Calculated properties

fourth transition state in the aqueous cleavage of the Si-Ge bond of SiH3-GeH3 (a cluster model of SiGe) by F⁻ with NH4⁺, 3 further explicit waters, etchant at 1 mol/L, its parts already together, associative path; at this point: H transfer
functional: ωB97M-V/SMD//B3LYP-D4
central Si atomic charge (IAO): 1.03 e
net atomic charge of the leaving Ge from IAO population analysis: -0.15 e

intermediate in the aqueous cleavage of the Si-C bond of SiH-CH2 at a corner of the cage Si4(CH2)6, whose other corners bear H (a cluster model of SiC) by OH⁻, 3 further explicit waters, etchant at 1 mol/L, direct path with no adduct; at this point: with the bond broken and a new group on the center
functional: ωB97M-V/SMD//B3LYP-D4
central Si atomic charge (IAO): 1.41 e
net atomic charge of the leaving C from IAO population analysis: -1.20 e
WBI of the newly formed Si–O bond: 0.73

the third transition state in the aqueous cleavage of the Si-Si bond of SiH(OSiH3)(SiH3)-SiH3 (a cluster model of silicon's native oxide) by HF2⁻ with NH4⁺, 3 further explicit waters, etchant at 1 mol/L, its parts already together, associative path; at this point: Si-F forms and 3 H transfers
functional: ωB97M-V/SMD//B3LYP-D4
central Si atomic charge (IAO): 1.27 e
net atomic charge of the leaving Si from IAO population analysis: -0.11 e
Wiberg bond index (WBI) for the incipient Si–F bond: 0.11

third transition state in the aqueous cleavage of the Si-Si bond of Si(OH)3-SiH2F (a cluster model of silicon) by water, 3 further explicit waters, in pure water, associative path; at this point: 3 H transfers
functional: ωB97M-V/SMD//B3LYP-D4
central Si atomic charge (IAO): 1.94 e
net atomic charge of the leaving Si from IAO population analysis: 0.45 e